Simulation summary

Task: estimate the PBEsol on HSE06 geometries result for an N vacancy (charge +1; 1.6 Å into the amorphous Si3N4 from the interface; nearest its centre are Si at 1.4 Å, Si at 1.5 Å and N at 2.4 Å) in a stack of Si3N4 film on the Si(001) substrate (remark: atoms' shifts narrowly missed their lab check; one small model of the interface).
Answer: initial-state Si 2p binding-energy shift caused by the defect (one atom 3.5 Å from the defect's centre) 0.24 eV and initial-state Si 2p binding-energy shift caused by the defect (one atom 3.7 Å from the defect's centre) 0.10 eV

Task: estimate the r2SCAN+rVV10 result for the reaction O-H* + SiH3(NiPr2) → O-SiH3* + HNiPr2 (first ligand exchange) on 4H-SiC(0001), with one OH on each top Si atom (0.98 nm² cell) (remark: not checked against measurements; includes a rearrangement after desorption; on the hexagonally stacked one of this polytype's two terraces; the by-product is still bonded).
Answer: desorption energy of the gaseous product -0.25 eV

Q: What does TASK give for V_O near the SiO2/Al0.25Ga0.75N interface on the polar faces of Al0.25Ga0.75N (amorphous SiO2 on Al0.25Ga0.75N(0001) (metal polarity), interface 1, 4.4 Å into the SiO2, Si coordination 2) (remark: one site in one model; includes a wider rearrangement of the stack; not converged with the cell's size; the same calculation in HSE06 missed its lab check)?
A: The transition level above valence band of Al0.25Ga0.75N (+2/+1) is 1.96 eV and the transition level above valence band of Al0.25Ga0.75N (+1/0) is 2.78 eV.

Q: What does HISS give for a H–N defect pair (H_{i}–N_{O}) in β-Ga2O3 in C2/m (3-fold Ga-coordinated O site, mean distance 1.87 Å, total magnetic moment 0 μB for q = +2 and 1 μB for q = +1, metastable configuration for q = +1) (remark: a lower electronic state was found; one charge is never the lowest (negative U); the pair isn't bound at some charges; from an extrapolated curve; such barriers missed their lab check, and real ones can be far lower)?
A: The Marcus capture barrier (electron capture at charge +2) is 0.00 eV.

Q: What does detailed balance with unit sticking on r2SCAN+rVV10//rev-vdW-DF2 give for SiBr3I* on TiSi2(131) (C54 phase, Si/Ti termination, cell with a < b < c) (remark: the same calculation in rev-vdW-DF2 missed its lab check on binding energies; an adsorbate has partly split; some starts fell apart, so it may be short-lived)?
A: The log10 of the desorption rate constant in s⁻¹ (200 °C) is -8.1, the log10 of the desorption rate constant in s⁻¹ (300 °C) is -3.8 and the log10 of the desorption rate constant in s⁻¹ (400 °C) is -0.9.

Q: What does ωB97M-V/C-PCM//B3LYP-D4 give for the breaking of the Si-N bond of the SiN_x model cluster SiF3-NHSiF3 by the HF/H3O⁺ pair in water (reactants plus 3 explicit H2O, preformed etchant complex conc. 1 M, associative mechanism) (remark: this method missed its lab check; rough, as its top isn't a saddle; ωB97M-V's Si-N barriers are far below those from measured etch rates)?
A: The Gibbs energy barrier at 25 °C (largest rise from the reactants or any minimum reached first) is 51.6 kJ/mol and the log10 of the Eyring rate per bond in s⁻¹ (25 °C, 1 mol/L of preassociated etchant) is 3.8.

Q: What does PBE0-D3(BJ)/SMD//B3LYP-D4 give for the oxidative attack of aqueous H2O2, together with HCl, on the Si–Ge bond of the SiGe model cluster Si(GeH3)3-GeH3 (3 more explicit waters, c(etchant) = 1 mol/L, etchant preassembled, oxidation in one step) (remark: this method missed its lab check)?
A: The Gibbs energy of the reactant complex relative to the separated reactants (25 °C) is 25.9 kJ/mol, the Gibbs energy of the transition state relative to the separated reactants (Si-O forms, Ge-O forms, Si-Ge breaks, O-O breaks and 2 H transfers, 25 °C) is 135.0 kJ/mol and the Gibbs energy of the product complex relative to the separated reactants (25 °C) is -369.8 kJ/mol.

Q: What does RPBE//rev-vdW-DF2 give for HI(ads) on Cl-precovered Ru(0001) with an Cl areal density of 6.9 × 10^14 cm⁻² (cell cross-section 1.02 nm^2) (remark: the same calculation in rev-vdW-DF2 missed its lab check on clean surfaces)?
A: The adsorption energy (negative if bound) is 0.61 eV.

Q: What does r2SCAN molecular dynamics give for the recoil ejection of AlBr2 from the surface of initially bare Al(111), then modified (added Br: 7.3 per nm²) (kick along the outward normal to the group AlBr2 as a whole, which has 2 Al-Br bonds to the surface and whose Al lies 1.27 Å below the highest atom, 0.83 nm² cell at 0 K) (remark: not checked against measurements)?
A: The outward kinetic energy left to the AlBr3 once it has escaped (estimated after a recoil of 3.434 eV) is 0.02 eV, the outward kinetic energy left to the AlBr3 once it has escaped (estimated after a recoil of 3.623 eV) is 0.06 eV, the outward kinetic energy left to the AlBr3 once it has escaped (estimated after a recoil of 3.891 eV) is 0.11 eV, the outward kinetic energy left to the AlBr3 once it has escaped (estimated after a recoil of 4.105 eV) is 0.15 eV, the outward kinetic energy left to the AlBr3 once it has escaped (estimated after a recoil of 4.38 eV) is 0.32 eV and the outward kinetic energy left to the AlBr3 once it has escaped (estimated after a recoil of 4.725 eV) is 0.62 eV.

Task: estimate the rev-vdW-DF2 result for *CHOH → *HCO + *H over Ir(100) (remark: not checked against measurements).
Answer: reaction energy (each species adsorbed separately) -0.55 eV

Q: What does PBEsol give for the band of the Hf-O stretch of O bonded to Hf and two In (one mode per cell) at the reacting site after the step HfCl4 → HfCl3* + Cl* on bare bixbyite In2O3(111) (1.8 nm² cell) (remark: the product may have lower forms)?
A: The mean length of the stretching bonds is 1.991 Å.

Q: What does r2SCAN+rVV10 give for anatase TiO2 co-doped with 1 Dy substituting for Ti and 1 interstitial H per 16 formula units (unstressed, most stable arrangement identified, Pm space group) (remark: not checked against measurements; 4f levels left out)?
A: The share of O in the valence band edge is 0.96 and the share of Ti in the conduction band edge is 0.97.

Q: What does r2SCAN ΔSCF on HSE06 geometries give for an O atom (bonded to 2 Si at 1.61 to 1.65 Å with an angle of 153°; 3.2 Å from the defect's centre; 0.4 Å into the amorphous SiO2 from the interface) at interstitial O (charge 0; 0.3 Å into the Si from the interface) in a stack of SiO2 film on the Si(110) substrate (remark: atoms' shifts narrowly missed their lab check; one small model of the interface)?
A: The core-level O 1s binding-energy shift (relative to the mean line inside the amorphous SiO2 without the defect) is -0.88 eV.

Q: What does r2SCAN+rVV10//rev-vdW-DF2 give for ZrF4* + AlH2* → AlH2F* + ZrF3* over Al-terminated ZrAl3(110) in the D0_23 structure (remark: the same calculation in rev-vdW-DF2 missed its lab check)?
A: The activation barrier from the separately adsorbed reactants is 0.84 eV.

Task: estimate the HISS result for missing O atom with S added, near the boundary of amorphous SiO2 on amorphous InGaZnO4 (0.7 angstroms inside the InGaZnO4 (amorphous) from interface 2) (remark: one site in one model; a lower structure may be missing; not checked against measurements).
Answer: passivation reaction energy (negative if exothermic) exchanging atoms with orthorhombic S8 (Fermi level at mid-gap of amorphous InGaZnO4) 0.78 eV and passivation reaction energy (negative if exothermic) from H2S, releasing H2 (Fermi level at mid-gap of amorphous InGaZnO4) 1.27 eV

Q: What does ωB97M-V//ωB97X-D3(BJ) give for the post-reaction complex of the silylation InF3 + Si2Cl6 → In(SiCl3)F2 + SiCl3F in the gas phase (2S+1 = 1) (remark: not checked against measurements)?
A: The enthalpy at 298 K relative to the separated reactants is -185.3 kJ/mol.